Calculated properties

Formula; Space group; Case; Theory; Remark; Result
Cd₂ZnS₃; Pmn2₁, orthorhombic; neutral Cd monovacancy (site 2 of 2), 24 atoms per supercell; DFT (r2SCAN); -; "average displacement of first-nearest-neighbor atoms away from the defect site -0.047 Å; maximum host-atom displacement 0.125 Å"
Be₂Zn₃Se₅; R3m, rhombohedral; neutral Se monovacancy (site 4 of 5), 40 atoms per supercell; hybrid DFT (HSE06); -; "average displacement of first-nearest-neighbor atoms away from the defect site 0.010 Å; maximum host-atom displacement 0.961 Å"
Zn₃Se₂Te; C222, orthorhombic; neutral Se monovacancy (site 1 of 3), 24 atoms per supercell; DFT (r2SCAN); -; "average displacement of first-nearest-neighbor atoms away from the defect site -0.029 Å; maximum host-atom displacement 0.948 Å"
PdBiSe; P3m1, trigonal; neutral Se monovacancy, 27 atoms per supercell; DFT (r2SCAN); -; "average displacement of first-nearest-neighbor atoms away from the defect site -0.011 Å; maximum host-atom displacement 0.062 Å"
Ag₂H₂OFI; P2₁, monoclinic; neutral I monovacancy, 28 atoms per supercell; DFT-PBEsol; -; "average displacement of first-nearest-neighbor atoms away from the defect site 0.038 Å; maximum host-atom displacement 0.246 Å"
GeSi₁₁; C222, orthorhombic; neutral Si monovacancy (site 1 of 5), 24 atoms per supercell; DFT (r2SCAN); -; "average displacement of first-nearest-neighbor atoms away from the defect site -0.017 Å; maximum host-atom displacement 0.086 Å"
PtAuAl₄; P4/mmm, tetragonal; neutral Au monovacancy, 24 atoms per supercell; DFT (r2SCAN); -; "average displacement of first-nearest-neighbor atoms away from the defect site -0.048 Å; maximum host-atom displacement 0.048 Å"
Hf₃Ta₄NbC₈; Cm, monoclinic; neutral antisite Nb on the Hf sublattice (site 2 of 3), 48 atoms per supercell; DFT (r2SCAN); -; "average displacement of first-nearest-neighbor atoms away from the defect site -0.015 Å; maximum host-atom displacement 0.029 Å"
HfRhPtZn; I-4m2; neutral Pt-on-Zn antisite, 32-atom cell; DFT (r2SCAN); -; "average displacement of first-nearest-neighbor atoms away from the defect site 0.011 Å; maximum host-atom displacement 0.102 Å"
Ti₅Ge₂Sb; I4/mcm, tetragonal; neutral Ge monovacancy, 32 atoms per supercell; DFT (r2SCAN); -; "average displacement of first-nearest-neighbor atoms away from the defect site 0.010 Å; maximum host-atom displacement 0.142 Å"
ordered Mg₀.₂₅Hg₀.₅Zn₀.₂₅Te; R3m, rhombohedral; neutral Hg monovacancy (site 2 of 2), 32 atoms per supercell; DFT (r2SCAN); -; "average displacement of first-nearest-neighbor atoms away from the defect site -0.251 Å; maximum host-atom displacement 0.262 Å"
Ru3Ir2Cu2Al3; P-1; neutral Ru vacancy (14-fold site), 30-atom cell; DFT (r2SCAN); doubtful: the result may have an error that comes from the set-up or the analysis; average displacement of first-nearest-neighbor atoms away from the defect site -0.031 Å